Calculated properties

At the rev-vdW-DF2 level, NH3 adsorbed on Mo(110) with a precoverage of 1.7 C6H6 nm⁻² (supercell area of 1.75 nm²) (remark: this method missed its lab check on clean surfaces; the clean surface's cell may differ in width) shows a shift in adsorption energy vs. the clean surface (positive if weaker) of 0.26 eV.
At the LAK on r2SCAN geometries level, an O atom (bonded to 1 In and 3 Zn; 3.82 Å from the defect) at an O vacancy holding one H (charge +1; as H on metal; the missing O was bonded to 4 In; nearest metals In at 1.9 Å, In at 2.3 Å, In at 2.3 Å, In at 2.4 Å and In at 3.8 Å) in non-crystalline In–Ga–Zn oxide with [In]:[Ga]:[Zn] = 5:1:6 (remark: such values missed their lab check; a learned potential made the glass) shows a ¹⁷O quadrupole coupling C_Q (eQV_zz/h) of -2.10 MHz.
At the r²SCAN level, a substitutional O impurity in germanium-I (at the measured lattice, charge -2, Cs symmetry, local vibrational mode: the 2nd highest of 2) shows a ν_harm(¹⁸O) − ν_harm(¹⁶O) for isotopic substitution of the defect O of -4.6 1/cm.
At the DD-r2SCAN level, vacancy-mediated As diffusion on the Si sublattice in 4H-silicon carbide (P6_3mc) (path: the lowest for long-range travel within one plane, charge -2) (remark: a rival form or path lies close; the supercell may bias an open shell's anisotropy; not checked against measurements) shows a lowest eigenvalue of the saddle-point elastic dipole tensor relative to the orientation-averaged ground state (positive for lattice expansion) of -15.4 eV, an intermediate principal value of the saddle-point elastic dipole tensor relative to the orientation-averaged ground state (positive = expansive) of -5.6 eV and a largest principal value of the saddle-point elastic dipole tensor relative to the orientationally averaged ground-state dipole tensor (positive for lattice expansion) of 12.6 eV.
At the r2SCAN-D4//ωB97X-D3(BJ) level, the gas-phase reaction Al(CH3CH(CH3)O)(CH3)2 + Si(OH)(NH2)3 → Al(OSi(NH2)3)(CH3)2 + CH3CH(CH3)OH (second reactant: a molecular model of a silanol on nitride; surface modeled: silicon nitride) (remark: not checked against measurements; the new group bends back onto the metal, which a surface may not allow) shows an enthalpy change of the reaction at 298 K of -63.9 kJ mol⁻¹.
According to ωB97M-V//ωB97X-D3(BJ), the gas-phase dissociative ionization e⁻ + AlH(SH) → AlH⁺ + SH + 2 e⁻ (remark: not checked against measurements) has a thermodynamic energy threshold E_thr at 0 K of 10.69 eV.
According to r²SCAN, an In atom (bonded to 5 O; 2.74 Å from the defect) at an O vacancy holding two H (charge +2; as one H on metal and a hydroxyl; the missing O was bonded to 2 In and 2 Zn; nearest metals In at 2.0 Å, Zn at 2.1 Å, In at 2.7 Å, Zn at 3.3 Å and Zn at 3.4 Å) in amorphous In-Zn oxide (In:Zn = 2:1) (remark: such values missed their lab check, which had only other elements; a learned potential made the glass) has an indium-115 quadrupolar coupling C_Q of 316 MHz and an asymmetry parameter of the nuclear quadrupole interaction of 0.23.
At the rev-vdW-DF2 on r2SCAN+rVV10 geometries level, one NH3 molecule in hydrogenated silicon nitride glass (SiN:H, H atomic fraction 20%) represented by Si44N62H26 (one amorphous cell, at its Si6N6 ring bottleneck, nearest atom 2.03 Å from the center in the gas-free matrix, minimum penetrant–matrix distance H–N 1.49 Å) (remark: not checked against measurements; the glass is a bond-switching model; for the intact gas, which may also react with the glass; a lower path may be missing) shows an activation energy for permeation, from the gas phase to the top of the easiest path through the glass of 1.77 eV and a migration barrier from the lowest-energy site to the highest saddle point on the most favorable path through the glass of 2.45 eV.
According to ωB97M-V//ωB97X-D3(BJ), the gas-phase fragmentation of the rearranged GeBrI3⁺ cation to GeI3⁺ and atomic bromine (remark: not checked against measurements) has a dissociation energy D_0 of 1.23 eV.
According to r2SCAN+rVV10, a rutile cell of 8 TiO2 formula units in which tin replaces 5 of the titanium atoms (single quasi-random configuration, unstressed, Imm2 (No. 44), undistorted rutile cell axes, a ≤ b) (remark: this method missed its lab check; the cell is polar, so this may be a frozen ferroelectric's response; undoped rutile TiO2 comes out much too soft) has an a-axis soft-mode frequency of 91 1/cm, a soft-mode frequency along the b axis of 91 1/cm, a frequency of the soft mode polarized along c of 343 1/cm, a soft-mode share of the a-axis lattice permittivity of 0.28, a Δε_soft/ε_ion along b of 0.28 and a Δε_soft/ε_ion along c of 0.51.
According to r2SCAN ΔSCF on HSE06 geometries, an O atom (bonded to 1 Zn at 1.89 Å, 1 Mg at 1.98 Å and 1 In at 2.05 Å; bonded to the added Mg; 2.1 Å into the amorphous InGaZnO4 from the interface) at Mg on Ga's site with added H (charge 0; 4.3 Å into the amorphous InGaZnO4 from the interface) in a stack of amorphous SiO2 on amorphous InGaZnO4 (model 2) (remark: atoms' shifts narrowly missed their lab check; one small model of the interface) has an O 1s CLS vs. the same atom with the defect absent of -0.83 eV.
According to r²SCAN, a Zn atom (bonded to 3 O; 2.54 Å from the defect) at interstitial H (charge -1; as a hydroxyl; nearest metals Zn at 2.4 Å, In at 2.5 Å, Zn at 2.5 Å, Zn at 2.9 Å and Ga at 3.1 Å) in amorphous InGaZnO4 of low density (4.75 g/cm³) (remark: such values missed their lab check; a learned potential made the glass; metals trap two of the electrons, and in HSE06 such forms are almost never as stable as charge +1) has a QCC C_Q for Zn-67 of -49.5 MHz and an asymmetry parameter of the nuclear quadrupole interaction of 0.71.
At the r2SCAN + T-matrix and Boltzmann transport level, a Sb atom occupying a B lattice site in cubic boron arsenide (1 × 10²⁰ cm⁻³ defects in the +1 charge state, 1 unpaired electron each, excluding scattering by free carriers) (remark: this method missed its lab check on dopants that give free carriers; leaves out scattering by the defect's spin or reorientation) shows a ⟨τ_ph-def⁻¹⟩ at 1.5 THz (mass difference only) of 0.64 ns⁻¹, a ⟨τ_ph-def⁻¹⟩ at 2 THz (mass difference only) of 2.7 ns⁻¹, a ⟨τ_ph-def⁻¹⟩ at 3 THz (mass difference only) of 39 ns⁻¹, a ⟨τ_ph-def⁻¹⟩ at 4 THz (mass difference only) of 130 ns⁻¹, a ⟨τ_ph-def⁻¹⟩ at 6 THz (mass difference only) of 36 ns⁻¹ and a ⟨τ_ph-def⁻¹⟩ at 8 THz (mass difference only) of 52 ns⁻¹.
At the RPBE level, Mo_4 cluster adsorbed on Ta(110) (most stable configuration found, no reaction with the surface) (remark: the same calculation in r2SCAN+rVV10 missed its lab check) shows a binding energy per atom relative to isolated adatoms (positive = bound) of 0.44 eV, a binding energy of one atom to the rest of the adsorbed cluster, relative to an isolated adatom (positive if bound) of 0.80 eV, an energy per atom above the bulk-metal reference of 0.51 eV, a binding energy per atom relative to free atoms (positive = bound) of 5.14 eV and an E_2 + E_2 − E_N (adsorbed clusters, N the total number of atoms) of 0.86 eV.
At the ωB97X-D3(BJ) level, gaseous RhCp(CO)(SMe2)⁺ (doublet, cation of: carbonyl(cyclopentadienyl)(dimethyl sulfide)rhodium) shows an integrated spin density on the CO ligand (Hirshfeld partitioning) of 0.05 and a Hirshfeld spin population on the dimethyl sulfide ligand of 0.06.
According to B2GP-PLYP-D3(BJ)//ωB97X-D3(BJ), the gas-phase EI fragmentation CrF4 + e⁻ → [CrF3]⁺ + F + 2e⁻ (remark: not checked against measurements) has a thermodynamic energy threshold E_thr at 0 K of 15.11 eV.